Calculated properties

Calculations on the initial uptake of tetrakis(dimethylamido)hafnium after the inhibitor butylphosphonic acid (100 Pa; a layer with a one-molecule gap in each cell wherever it stays) on Cu2O(100) with 5.6 bridging OH per nm² (a model of copper's native oxide) versus amorphous HfO2 with 6.7 OH per nm² (precursor at 10 Pa) with transition-state theory on r2SCAN+rVV10 (no better than guessing on published processes) (remark: this method missed its lab check on sticking probabilities; first steps on ideal surfaces, not a film's selectivity; one patch of a glass that a learned potential made; the limits are for a further step that takes 1 s or no time; this approach missed its lab check on selectivity; uptake on HfO2 may be too high; uptake on oxidised Cu is rough) yield a lower limit of log10 of the uptake rate on oxidised Cu over that on HfO2 at 350 °C of -24.1 and a log10 of the oxidized-Cu/HfO2 uptake rate ratio, upper limit, at 350 °C of -21.7.